Simulation summary

Within PBEsol, RbNaHg2Br6 [R-3] is found to have a lattice parameter along the a axis of 7.116 Å, a unit-cell edge length c of 24.85 Å, a density of 4.522 g cm⁻³, a ⟨d_NN⟩ of 2.874 Å and a minimum interatomic distance of 2.795 Å.

Within r2SCAN, the Sc_Ta defect (site 1 of 3) in Hf3Ta4NbC8 [P2/m] (1/8 substitution) is found to have a lattice parameter along the a axis of 6.416 Å, a b-axis length of 3.203 Å, a unit-cell edge length c of 9.069 Å, a ⟨d_NN⟩ (dopant site, 6-fold coordination) of 2.277 Å and a relative variation of the volume per atom of 0.550 %.

Within r2SCAN+D3(BJ), In8Te4Se3S [P3m1] is found to have a lattice parameter along the a axis of 4.162 Å and a unit-cell edge length c of 34.35 Å.

Na5AgAs2 [C2/m] was studied in r2SCAN, where its lattice parameter along the a axis equals 8.693 Å, its b-axis length equals 5.014 Å, its unit-cell edge length c equals 9.077 Å, its density equals 3.300 g cm⁻³, its ⟨d_NN⟩ equals 2.833 Å and its average bond length from Ag to its 2 closest atoms equals 2.494 Å.